Calculated properties

When a surface Hf atom (bonded to 6 O, and to N of the adsorbate; 0.8 Å below the adsorbate-free surface's top heavy atom; one of 2 alike) beside intact adsorbed HfCp(NMe2)3 on clean m-HfO2(-111) (0.76 nm⁻² coverage) is calculated with PBEsol ΔSCF on r2SCAN+rVV10 geometries (remark: its lab check passed, but had no case like this; its calibration, in a metal, may not carry over; less sure for a transition metal in a compound), the Hf 4f7/2 BE (vs. E_vac of the adsorbate-free surface, one-point calibration to experiment) is 21.01 eV.